compound & system & method & remark & Fermi contact term for ¹¹⁵In [MHz] & ¹¹⁵In hyperfine coupling tensor principal component (smallest in magnitude) [MHz] & ¹¹⁵In HFCC (intermediate-magnitude principal component) [MHz] & largest-magnitude principal value of the ¹¹⁵In hyperfine tensor [MHz] \\
\hline
amorphous In-Zn oxide (In:Zn = 1:3) & In atom (neighbours O at 2.11, 2.11, 2.13, 2.13 and 2.18 Å; nearest metal Zn at 3.00 Å; 3.53 Å from the defect) at interstitial H (charge 0; as H on metal; nearest metals Zn at 1.7 Å, Zn at 2.1 Å, Zn at 2.5 Å, Zn at 2.8 Å and Zn at 3.1 Å) & LAK on r2SCAN geometries & a learned potential made the glass; the structure isn't a minimum in HSE06; the isotropic part lacks core polarization; this form is never the stable one in HSE06 & -27.2 & -26.3 & -27.0 & -28.3 \\
amorphous indium gallium zinc oxide with an atomic ratio of In:Ga:Zn = 3:2:1 & In atom (neighbours O at 2.05, 2.07, 2.11, 2.18, 2.58 and 2.58 Å; nearest metal In at 3.32 Å; 3.31 Å from the defect) at interstitial H (charge 0; as H on metal; nearest metals Zn at 1.7 Å, Zn at 2.3 Å, Ga at 2.9 Å, Ga at 3.2 Å and Ga at 3.3 Å) & HSE06 on r2SCAN geometries & a learned potential made the glass; the structure isn't a minimum in HSE06; this method's Ga and In couplings were 30 to 70% too small in two measured radicals; the isotropic part lacks core polarization; this form is never the stable one in HSE06 & -21.9 & -21.5 & -21.7 & -22.6 \\
non-crystalline In-Zn oxide of metal composition In:Zn = 2:1 & In atom (neighbours O at 2.12, 2.15, 2.19, 2.21, 2.26 and 2.43 Å; nearest metal Zn at 3.11 Å; 5.46 Å from the defect) at an O vacancy holding one H (charge 0; as H on metal; the missing O was bonded to 4 In; nearest metals In at 2.0 Å, In at 2.2 Å, In at 2.2 Å, In at 2.7 Å and Zn at 3.6 Å) & LAK on r2SCAN geometries & not checked against measurements; a learned potential made the glass; it may ionize in a larger cell; the isotropic part lacks core polarization; this form is never the stable one in HSE06 & 86.0 & 83.0 & 83.0 & 90.0 \\
amorphous InGaZnO4 (cooled at 3 K/ps) & In atom (neighbours O at 2.05, 2.09, 2.14, 2.15 and 2.28 Å; nearest metal Zn at 2.83 Å; 4.32 Å from the defect) at an O vacancy (charge +1; the missing O was bonded to 1 In, 1 Ga and 1 Zn; nearest metals In at 2.0 Å, Zn at 2.0 Å, Ga at 2.6 Å, Ga at 3.2 Å and In at 3.8 Å) & HSE06 on r2SCAN geometries & not checked against measurements; a learned potential made the glass; it may ionize in a larger cell; this method's Ga and In couplings were 30 to 70% too small in two measured radicals; the isotropic part lacks core polarization; this form is never the stable one in HSE06 & 109 & 107 & 107 & 113 \\
amorphous In-Ga-Zn oxide (In:Ga:Zn = 1:4:1) & In atom (neighbours O at 2.05, 2.11, 2.12, 2.15 and 2.28 Å; nearest metal Ga at 3.01 Å; 2.59 Å from the defect) at an O vacancy (charge +1; the missing O was bonded to 3 In and 1 Ga; nearest metals Ga at 1.9 Å, In at 2.3 Å, In at 2.6 Å, In at 2.6 Å and Ga at 3.2 Å) & HSE06 on r2SCAN geometries & not checked against measurements; a learned potential made the glass; this method's Ga and In couplings were 30 to 70% too small in two measured radicals; the isotropic part lacks core polarization; this form is never the stable one in HSE06 & 150 & 144 & 147 & 158 \\
amorphous In-Ga-Zn oxide (In:Ga:Zn = 1:3:6) & In atom (neighbours O at 2.07, 2.10, 2.21, 2.21 and 2.21 Å; nearest metal Ga at 3.01 Å; 4.43 Å from the defect) at an O vacancy (charge +1; the missing O was bonded to 1 Ga and 3 Zn; nearest metals Zn at 1.7 Å, Zn at 1.7 Å, Zn at 2.5 Å, Ga at 2.8 Å and Zn at 3.1 Å) & LAK on r2SCAN geometries & not checked against measurements; a learned potential made the glass; the isotropic part lacks core polarization; this form is never the stable one in HSE06 & 19.4 & 18.7 & 19.4 & 20.2 \\
amorphous In-Ga-Zn oxide (In:Ga:Zn = 1:1:2) & In atom (neighbours O at 2.06, 2.22, 2.26, 2.33, 2.52 and 2.55 Å; nearest metal Zn at 2.77 Å; 2.78 Å from the defect) with the most spin in its sphere at an O vacancy (charge +1; the missing O was bonded to 2 In and 2 Zn; nearest metals Zn at 1.7 Å, In at 2.3 Å, In at 2.8 Å, Zn at 3.1 Å and Ga at 3.1 Å) & LAK on r2SCAN geometries & not checked against measurements; a learned potential made the glass; it may ionize in a larger cell; the isotropic part lacks core polarization; this form is never the stable one in HSE06 & 2458 & 2405 & 2411 & 2560 \\
amorphous indium gallium zinc oxide with an atomic ratio of In:Ga:Zn = 3:1:2 & In atom (neighbours O at 2.08, 2.12, 2.15, 2.16 and 2.24 Å; nearest metal Zn at 3.17 Å; 2.75 Å from the defect) at interstitial H (charge 0; as H on metal; nearest metals Zn at 1.8 Å, In at 2.3 Å, In at 2.8 Å, Zn at 3.0 Å and Ga at 3.1 Å) & HSE06 on r2SCAN geometries & a learned potential made the glass; the structure isn't a minimum in HSE06; this method's Ga and In couplings were 30 to 70% too small in two measured radicals; the isotropic part lacks core polarization; this form is never the stable one in HSE06 & -68.5 & -66.8 & -67.6 & -71.1 \\
non-crystalline In-Zn oxide of metal composition In:Zn = 1:2 & In atom (neighbours O at 2.04, 2.05, 2.15 and 2.15 Å; nearest metal In at 2.86 Å; 4.06 Å from the defect) at an O vacancy (charge +1; the missing O was bonded to 2 In and 2 Zn; nearest metals Zn at 2.1 Å, Zn at 2.2 Å, In at 2.3 Å, In at 2.6 Å and Zn at 3.3 Å) & r2SCAN & not checked against measurements; a learned potential made the glass; it may ionize in a larger cell; this method's Ga and In couplings were 30 to 70% too small in two measured radicals; the isotropic part lacks core polarization; this form is never the stable one in HSE06 & 1216 & 1172 & 1182 & 1294 \\
non-crystalline In-Zn oxide of metal composition In:Zn = 1:1 & In atom (neighbours O at 2.09, 2.11, 2.11, 2.19 and 2.19 Å; nearest metal Zn at 3.00 Å; 2.99 Å from the defect) at interstitial H (charge 0; as H on metal; nearest metals Zn at 1.7 Å, Zn at 1.8 Å, In at 3.0 Å, In at 3.1 Å and Zn at 3.2 Å) & HSE06 on r2SCAN geometries & a learned potential made the glass; the structure isn't a minimum in HSE06; this method's Ga and In couplings were 30 to 70% too small in two measured radicals; the isotropic part lacks core polarization; this form is never the stable one in HSE06 & -47.5 & -46.1 & -47.0 & -49.6 \\
amorphous indium gallium zinc oxide with an atomic ratio of In:Ga:Zn = 1:1:4 & In atom (neighbours O at 2.11, 2.18, 2.18, 2.23, 2.25 and 2.35 Å; nearest metal Zn at 3.03 Å; 4.49 Å from the defect) at an O vacancy (charge +1; the missing O was bonded to 4 Zn; nearest metals Zn at 1.8 Å, Zn at 1.9 Å, Zn at 2.0 Å, Zn at 2.3 Å and Ga at 3.5 Å) & r2SCAN & not checked against measurements; a learned potential made the glass; this method's Ga and In couplings were 30 to 70% too small in two measured radicals; the isotropic part lacks core polarization; this form is never the stable one in HSE06 & 29.6 & 29.0 & 29.1 & 30.6 \\
amorphous indium gallium zinc oxide with an atomic ratio of In:Ga:Zn = 2:3:1 & In atom (neighbours O at 2.02, 2.05, 2.06 and 2.13 Å; nearest metal Ga at 3.24 Å; 2.78 Å from the defect) at an O vacancy (charge +1; the missing O was bonded to 2 In and 2 Ga; nearest metals Ga at 1.9 Å, In at 2.3 Å, Ga at 2.5 Å, In at 2.8 Å and In at 3.6 Å) & LAK on r2SCAN geometries & not checked against measurements; a learned potential made the glass; it may ionize in a larger cell; the isotropic part lacks core polarization; this form is never the stable one in HSE06 & 70.0 & 66.0 & 68.0 & 76.0 \\
amorphous indium gallium zinc oxide with an atomic ratio of In:Ga:Zn = 2:1:3 & In atom (neighbours O at 2.07, 2.10, 2.15 and 2.25 Å; nearest metal Zn at 2.95 Å; 1.9 Å from the defect) with the most spin in its sphere at an O vacancy (charge +1; the missing O was bonded to 2 In, 1 Ga and 1 Zn; nearest metals In at 1.9 Å, Zn at 2.2 Å, Ga at 2.3 Å, In at 2.8 Å and Zn at 3.7 Å) & HSE06 on r2SCAN geometries & not checked against measurements; a learned potential made the glass; this method's Ga and In couplings were 30 to 70% too small in two measured radicals; the isotropic part lacks core polarization; this form is never the stable one in HSE06 & 2829 & 2738 & 2742 & 3007 \\
amorphous In-Ga-Zn oxide (In:Ga:Zn = 1:2:1) & In atom (neighbours O at 2.05, 2.09, 2.21, 2.23 and 2.35 Å; nearest metal Ga at 2.97 Å; 5.24 Å from the defect) at an O vacancy holding one H (charge 0; as H on metal; the missing O was bonded to 1 In, 2 Ga and 1 Zn; nearest metals Ga at 1.7 Å, In at 1.8 Å, Ga at 2.1 Å, Zn at 2.6 Å and Zn at 3.6 Å) & HSE06 on r2SCAN geometries & not checked against measurements; a learned potential made the glass; this method's Ga and In couplings were 30 to 70% too small in two measured radicals; the isotropic part lacks core polarization; this form is never the stable one in HSE06 & 143 & 140 & 140 & 149 \\
amorphous indium gallium zinc oxide with an atomic ratio of In:Ga:Zn = 2:1:1 & In atom (neighbours O at 2.07, 2.12, 2.12, 2.16 and 2.20 Å; nearest metal Zn at 3.04 Å; 4.13 Å from the defect) at interstitial H (charge 0; as H on metal; nearest metals Zn at 1.7 Å, In at 2.1 Å, Zn at 2.6 Å, In at 2.8 Å and In at 3.0 Å) & LAK on r2SCAN geometries & a learned potential made the glass; the structure isn't a minimum in HSE06; the isotropic part lacks core polarization; this form is never the stable one in HSE06 & -56.5 & -55.6 & -56.6 & -57.2 \\
amorphous indium gallium zinc oxide with an atomic ratio of In:Ga:Zn = 4:2:3 & In atom (neighbours O at 2.08, 2.10, 2.12, 2.13 and 2.22 Å; nearest metal Zn at 2.97 Å; 4.73 Å from the defect) at an O vacancy (charge +1; the missing O was bonded to 3 In; nearest metals In at 2.1 Å, In at 2.1 Å, In at 2.5 Å, Zn at 2.9 Å and In at 3.3 Å) & HSE06 on r2SCAN geometries & not checked against measurements; a learned potential made the glass; it may ionize in a larger cell; this method's Ga and In couplings were 30 to 70% too small in two measured radicals; the isotropic part lacks core polarization; this form is never the stable one in HSE06 & 127 & 124 & 124 & 134 \\
amorphous indium gallium zinc oxide with an atomic ratio of In:Ga:Zn = 5:1:3 & In atom (neighbours O at 2.00, 2.15, 2.19, 2.20 and 2.26 Å; nearest metal Zn at 2.92 Å; 2.2 Å from the defect) at an O vacancy (charge +1; the missing O was bonded to 3 In and 1 Zn; nearest metals Zn at 1.8 Å, In at 2.2 Å, In at 2.3 Å, In at 2.5 Å and In at 3.6 Å) & r2SCAN & not checked against measurements; a learned potential made the glass; it may ionize in a larger cell; this method's Ga and In couplings were 30 to 70% too small in two measured radicals; the isotropic part lacks core polarization; this form is never the stable one in HSE06 & 572 & 537 & 542 & 638 \\
amorphous indium gallium zinc oxide with an atomic ratio of In:Ga:Zn = 4:1:1 & In atom (neighbours O at 2.04, 2.06, 2.20, 2.25, 2.43 and 2.45 Å; nearest metal Zn at 2.94 Å; 5.48 Å from the defect) at an O vacancy holding one H (charge 0; as H on metal; the missing O was bonded to 3 In and 1 Ga; nearest metals In at 1.8 Å, In at 1.9 Å, In at 2.5 Å, In at 3.3 Å and In at 3.4 Å) & HSE06 on r2SCAN geometries & not checked against measurements; a learned potential made the glass; it may ionize in a larger cell; this method's Ga and In couplings were 30 to 70% too small in two measured radicals; the isotropic part lacks core polarization; this form is never the stable one in HSE06 & 46.9 & 45.1 & 45.4 & 50.1 \\
amorphous indium gallium zinc oxide with an atomic ratio of In:Ga:Zn = 3:1:1 & In atom (neighbours O at 2.08, 2.12, 2.22 and 2.33 Å; nearest metal Zn at 3.25 Å; 2.24 Å from the defect) with the most spin in its sphere at an O vacancy (charge +1; the missing O was bonded to 4 In; nearest metals In at 2.2 Å, In at 2.2 Å, In at 2.3 Å, In at 2.3 Å and Ga at 3.8 Å) & LAK on r2SCAN geometries & not checked against measurements; a learned potential made the glass; it may ionize in a larger cell; the isotropic part lacks core polarization; this form is never the stable one in HSE06 & 3981 & 3881 & 3886 & 4176 \\
non-crystalline In-Ga oxide of metal composition In:Ga = 1:2 & In atom (neighbours O at 2.05, 2.09, 2.10, 2.13 and 2.54 Å; nearest metal Ga at 3.08 Å; 5.06 Å from the defect) at an O vacancy (charge +1; the missing O was bonded to 3 Ga; nearest metals Ga at 2.0 Å, Ga at 2.1 Å, Ga at 2.4 Å, Ga at 2.8 Å and Ga at 3.3 Å) & r2SCAN & not checked against measurements; a learned potential made the glass; this method's Ga and In couplings were 30 to 70% too small in two measured radicals; the isotropic part lacks core polarization; this form is never the stable one in HSE06 & 254 & 249 & 249 & 264 \\
amorphous In-Ga oxide (In:Ga = 3:1) & In atom (neighbours O at 2.03, 2.03, 2.10 and 2.13 Å; nearest metal Ga at 3.12 Å; 5.31 Å from the defect) at an O vacancy (charge +1; the missing O was bonded to 2 In and 1 Ga; nearest metals Ga at 2.0 Å, In at 2.3 Å, In at 2.4 Å, Ga at 2.9 Å and In at 3.5 Å) & HSE06 on r2SCAN geometries & not checked against measurements; a learned potential made the glass; it may ionize in a larger cell; this method's Ga and In couplings were 30 to 70% too small in two measured radicals; the isotropic part lacks core polarization; this form is never the stable one in HSE06 & 190 & 188 & 189 & 194 \\
non-crystalline In-Ga oxide of metal composition In:Ga = 1:1 & In atom (neighbours O at 2.02, 2.11, 2.13, 2.16 and 2.22 Å; nearest metal In at 3.12 Å; 2.3 Å from the defect) at an O vacancy (charge +1; the missing O was bonded to 3 In and 1 Ga; nearest metals Ga at 1.8 Å, In at 2.3 Å, In at 2.6 Å, In at 2.7 Å and Ga at 3.6 Å) & r2SCAN & not checked against measurements; a learned potential made the glass; this method's Ga and In couplings were 30 to 70% too small in two measured radicals; the isotropic part lacks core polarization; this form is never the stable one in HSE06 & 211 & 195 & 197 & 239 \\
amorphous indium gallium zinc oxide with an atomic ratio of In:Ga:Zn = 1:3:2 & In atom (neighbours O at 2.03, 2.16, 2.28 and 2.40 Å; nearest metal Ga at 3.04 Å; 1.73 Å from the defect) with the most spin in its sphere at an O vacancy holding one H (charge 0; as H on metal; the missing O was bonded to 2 In and 1 Ga; nearest metals In at 1.7 Å, In at 2.0 Å, Ga at 2.2 Å, Zn at 3.4 Å and Zn at 3.5 Å) & HSE06 on r2SCAN geometries & not checked against measurements; a learned potential made the glass; this method's Ga and In couplings were 30 to 70% too small in two measured radicals; the isotropic part lacks core polarization; this form is never the stable one in HSE06 & 4761 & 4667 & 4670 & 4948 \\
amorphous indium gallium zinc oxide with an atomic ratio of In:Ga:Zn = 10:1:1 & In atom (neighbours O at 2.10, 2.11, 2.12, 2.20, 2.30 and 2.39 Å; nearest metal In at 3.15 Å; 5.21 Å from the defect) at an O vacancy (charge +1; the missing O was bonded to 3 In; nearest metals In at 1.7 Å, In at 2.1 Å, In at 2.7 Å, In at 3.0 Å and In at 3.5 Å) & HSE06 on r2SCAN geometries & not checked against measurements; a learned potential made the glass; the structure isn't a minimum in HSE06; this method's Ga and In couplings were 30 to 70% too small in two measured radicals; the isotropic part lacks core polarization; this form is never the stable one in HSE06 & 58.4 & 55.9 & 56.3 & 62.9 \\